Compound; Case; Method; Remark; C_Q(⁶⁷Zn) [MHz]
glassy InGaZnO4; "Zn atom (bonded to 4 O; 2.49 Å from the defect) at an O vacancy (charge +2; the missing O was bonded to 2 Ga and 1 Zn; nearest metals Ga at 1.6 Å, Zn at 1.9 Å, Zn at 2.5 Å, Ga at 2.8 Å and Zn at 3.1 Å)"; HSE06 on r2SCAN geometries; "such values missed their lab check; a learned potential made the glass; includes a lasting rearrangement of the glass"; 18.1
amorphous In-Ga-Zn oxide (In:Ga:Zn = 1:1:4); "Zn atom (bonded to 4 O; 3.40 Å from the defect) at interstitial H (charge -1; as H on metal; nearest metals Zn at 1.7 Å, In at 2.0 Å, Zn at 2.4 Å, Zn at 3.1 Å and Ga at 3.3 Å)"; LAK on r2SCAN geometries; "such values missed their lab check; a learned potential made the glass; usually not the lowest form at this charge"; 33.8
amorphous oxide with a metal composition of In:Ga:Zn = 5:1:6; "Zn atom (bonded to 4 O; 3.24 Å from the defect) at an O vacancy holding one H (charge +1; as H on metal; the missing O was bonded to 1 In, 1 Ga and 1 Zn; nearest metals Ga at 1.8 Å, In at 2.0 Å, Zn at 2.8 Å, In at 3.4 Å and Zn at 3.7 Å)"; HSE06 on r2SCAN geometries; "such values missed their lab check; a learned potential made the glass"; -18.1